Calculated properties

near-interfacial V_O in an amorphous Al$_2$O$_3$/InGa$_3$Zn$_2$O$_8$ bilayer, both layers amorphous, 5.2 Å into the amorphous Al2O3 from interface 1, total charge +1, reaction: H in the O vacancy → the vacancy + H on a nearby anion / HSE06 + transition-state theory with a kT/h prefactor (remark: one path at one site in one model; not checked against measurements) / log10 of the zero-point-corrected forward rate per second (at 125 °C): -17.1 / log10 of the zero-point-corrected forward rate per second (at 400 °C): -4.6
gas-phase dissociative ionization e⁻ + Se(vinyl)2 → Se(vinyl)⁺ (rearranged) + C2H3 + 2 e⁻ / B2GP-PLYP-D3(BJ)//ωB97X-D3(BJ) (remark: not checked against measurements; a ground state's spin is unsure) / thermochemical threshold energy at 0 K: 11.48 eV
AlF$_3$ (bulk) (space group R-3c), etch reaction AlF3(s) + H2(g) → AlHF2(g) + HF(g) / ωB97M-V//r2SCAN+rVV10 (remark: only r2SCAN+rVV10 has a lab check's verdict) / overall reaction energy per atom removed: 4.76 eV
free-standing HfO$_2$ slab (parent phase: polar orthorhombic Pca21, orientation: (111), cation layers: 5), polar c axis, 1×2 supercell, 1 OH⁻ adsorbed on the positive surface and as many H⁺ on the negative surface per 90 Å² cell / r2SCAN+rVV10 (remark: not checked against measurements) / effective coordination number in cation layer 1 (counted from the polarization's positive face): 5.9 / effective coordination number in cation layer 2 (counted from the polarization's positive face): 6.7 / effective coordination number in cation layer 3 (counted from the polarization's positive face): 6.8 / effective coordination number in cation layer 4 (counted from the polarization's positive face): 6.8 / effective coordination number in cation layer 5 (counted from the polarization's positive face): 5.8
H-passivated Si(110) with a single H bonded to every outermost Si atom, reaction Si-H* + SiH3Cl → Si-Cl* + SiH4, 1.25 nm² supercell / rev-vdW-DF2//r2SCAN+rVV10 (remark: r2SCAN+rVV10 missed its lab check on barriers) / activation barrier (from the adsorbed state): 1.75 eV / transition-state energy (relative to the separated reactants): 1.53 eV
atomic Cl adsorbed on bare Si0.5Ge0.5(100), with buckled dimers (p(2×2)), 0.82 adsorbates per nm² / RPBE-D3//r2SCAN+rVV10 (remark: the same calculation in r2SCAN+rVV10 missed its lab check; one random arrangement of the alloy) / adsorption energy (negative if bound): -3.52 eV / adsorption energy (against half a free Cl2 molecule): -2.23 eV
bromellite (beryllia), arsenic on the beryllium site / r2SCAN / unpaired electrons (charge -5): 0.0 / local moment on the As atom (charge +2, in its PAW sphere): 0.20 μB / local moment on the As atom (charge 0, in its PAW sphere): 0.40 μB
amorphous Ga-Zn oxide (Ga:Zn = 5:1), metal atom (of those within 4 Å) whose 1s level changes most at an O vacancy (charge +2) / r2SCAN ΔSCF (remark: not checked against measurements; a learned potential made the glass; without the cell's charged background, about 0.2 eV higher per unit of positive charge; some sites include a lasting rearrangement of the glass) / core-level Ga 2p binding-energy shift (relative to its element's mean in the defect-free film, mean over 7 sites where that is Ga): 0.64 eV / core-level Ga 2p binding-energy shift (relative to its element's mean in the defect-free film, lowest of 7 sites where that is Ga): -0.20 eV / core-level Ga 2p binding-energy shift (relative to its element's mean in the defect-free film, highest of 7 sites where that is Ga): 1.16 eV
non-crystalline In–Ga–Zn oxide with [In]:[Ga]:[Zn] = 1:1:4, Zn atom (bonded to 4 O; 3.88 Å from the defect) at interstitial H (charge -1; as a hydroxyl; nearest metals In at 2.4 Å, Zn at 2.5 Å, In at 2.6 Å, Zn at 2.6 Å and Ga at 3.5 Å) / HSE06 on r2SCAN geometries (remark: such values missed their lab check; a learned potential made the glass; it may ionize in a larger cell; metals trap two of the electrons, and in HSE06 such forms are almost never as stable as charge +1) / quadrupole coupling C_Q of ⁶⁷Zn: 17.4 MHz
amorphous Ga-Zn oxide (Ga:Zn = 2:1), O atom (bonded to 3 Ga; 2.88 Å from the defect) at an O vacancy holding two H (charge 0; as two H on metals; the missing O was bonded to 3 Ga; nearest metals Ga at 1.9 Å, Ga at 2.0 Å, Ga at 2.4 Å, Ga at 3.3 Å and Ga at 3.4 Å) / LAK on r2SCAN geometries (remark: such values missed their lab check; a learned potential made the glass) / quadrupole coupling C_Q of ¹⁷O: 5.85 MHz
molybdenum (Mo) (space group Im$\bar{3}$m), freestanding NW (wire axis ∥ [100], D = 0.44 nm), 3 atoms in one repeat length / RPBE on rescaled r2SCAN geometries (remark: this method missed its lab check on elements' work functions; partly reconstructed from the ideal cut) / work function: 3.54 eV
the gas-phase dissociative ionization e⁻ + MoH5 → MoH4⁺ (rearranged) + H + 2 e⁻ / r2SCAN-D4//ωB97X-D3(BJ) (remark: not checked against measurements) / thermochemical threshold energy at 0 K: 10.18 eV